crystal, symmetry, case, functional, result
Ti3VO8, Immm, +0.5% uniaxial strain along [010], GGA-PBE, longest O bond length in the first coordination shell 2.009 angstrom; mean lateral strain ε_lat -0.062 %
Pb2HfSnO6, Pmm2, +1.2% biaxial strain in the (001) plane, GGA-PBEsol, longest O bond length in the first coordination shell 2.131 angstrom; perpendicular strain ε_⊥ along the (001) normal -0.867 %
orthorhombic ordered Hf0.5Zr0.5O2, Pmmn, -1.6% (001) biaxial strain, GGA-PBE, longest O bond length in the first coordination shell 2.061 angstrom; perpendicular strain ε_⊥ along the (001) normal 0.749 %
ZnSnO3, C2/m, -1% uniaxial strain along [010], GGA-PBEsol, longest O bond length in the first coordination shell 2.187 angstrom; mean lateral strain ε_lat 0.329 %
BiSbO4, P21/c, -1.5% biaxial strain in the (001) plane, GGA-PBEsol, longest O bond length in the first coordination shell 2.008 angstrom; perpendicular strain ε_⊥ along the (001) normal 2.242 %
orthorhombic NbScSr2O6, Amm2, -3% (010) biaxial strain, GGA-PBEsol, longest O bond length in the first coordination shell 2.137 angstrom; perpendicular strain ε_⊥ along the (010) normal 2.269 %
orthorhombic NbTaY2O8, C222, under 6 GPa, GGA-PBE, longest O bond length in the first coordination shell 2.135 angstrom; change in cell volume -3.559 %
orthorhombic GeSi2O6, C222, under uniaxial strain of +1% in the [001] direction, GGA-PBEsol, longest O bond length in the first coordination shell 1.732 angstrom; mean lateral strain ε_lat -0.429 %
HfTiO4, C2/m, -, GGA-PBE, longest O bond length in the first coordination shell 2.129 angstrom
monoclinic TiZr2HfO8, Pm, under uniaxial strain of +0.5% in the [001] direction, GGA-PBEsol, longest O bond length in the first coordination shell 2.168 angstrom; mean lateral strain ε_lat -0.211 %
orthorhombic Pb2OFCl, Cmme, +2.4% (001) biaxial strain, GGA-PBE, longest O bond length in the first coordination shell 2.352 angstrom; perpendicular strain ε_⊥ along the (001) normal -1.059 %
orthorhombic MoHfO5, Pmn21, -, GGA-PBEsol, longest O bond length in the first coordination shell 2.037 angstrom
orthorhombic SnTiBa2O6, Amm2, under uniaxial strain of +2.4% in the [001] direction, GGA-PBEsol, longest O bond length in the first coordination shell 2.081 angstrom; mean lateral strain ε_lat -0.402 %
Mg5ZnO6, C2/m, +1% biaxial strain in the (001) plane, GGA-PBE, longest O bond length in the first coordination shell 2.187 angstrom; perpendicular strain ε_⊥ along the (001) normal -0.612 %
orthorhombic Ti2HfPb3O9, Cmmm, under 3 GPa, r²SCAN, longest O bond length in the first coordination shell 2.071 angstrom; change in cell volume -1.645 %
orthorhombic HfSrO3, Imma, -1.5% (001) biaxial strain, GGA-PBE, longest O bond length in the first coordination shell 2.093 angstrom; perpendicular strain ε_⊥ along the (001) normal 0.953 %
orthorhombic ordered Mg0.5Zn0.5O, Pmn21, -0.5% (001) biaxial strain, GGA-PBEsol, longest O bond length in the first coordination shell 2.024 angstrom; perpendicular strain ε_⊥ along the (001) normal 0.741 %
orthorhombic TaBiSr2O6, Pmm2, under 2 GPa, GGA-PBEsol, longest O bond length in the first coordination shell 2.358 angstrom; change in cell volume -3.134 %
orthorhombic NbRuO4, Cmmm, under 5 GPa, GGA-PBE, longest O bond length in the first coordination shell 2.022 angstrom; change in cell volume -2.474 %
orthorhombic ordered Sn0.5Si0.5O2, Cmmm, -1% (001) biaxial strain, GGA-PBEsol, longest O bond length in the first coordination shell 2.262 angstrom; perpendicular strain ε_⊥ along the (001) normal 0.694 %
orthorhombic InLaO3, -, under uniaxial strain of -1.5% in the [010] direction, GGA-PBE, longest O bond length in the first coordination shell 2.498 angstrom; mean lateral strain ε_lat 0.472 %
orthorhombic Zr2HfBa3O9, Cmmm, -, GGA-PBEsol, longest O bond length in the first coordination shell 2.099 angstrom
M'-TaYO4, P2/c, under uniaxial strain of -0.5% in the [010] direction, GGA-PBE, longest O bond length in the first coordination shell 2.000 angstrom; mean lateral strain ε_lat 0.101 %
alpha-V2O5, -, +1.5% (100) biaxial strain, r²SCAN, longest O bond length in the first coordination shell 2.066 angstrom; perpendicular strain ε_⊥ along the (100) normal -0.975 %